We ran rev-vdW-DF2 on TaCl<sub>5</sub> on an initially clean (010) face of NiSi, orthorhombic Pnma cell, shortest axis b (coverage 0.89 per nm², intact) (remark: may include a relaxation of the slab itself; the thin slab distorts; the surface is metastable, as it has a lower form; at best metastable, as a reacted form is lower in r2SCAN+rVV10) and found that its shortest bond from adsorbate Ta to surface Ni is 2.59 Å.